formula  symmetry  functional  calculated offset of the absorption onset above the band gap [eV]  direct-transition absorption onset at α = 10 × 10⁴ cm⁻¹ [eV]
monoclinic Ba2Bi2O2Se3  C2/m, No. 12  r²SCAN shifted to the HSE06 gap with spin–orbit coupling  0.03  2.04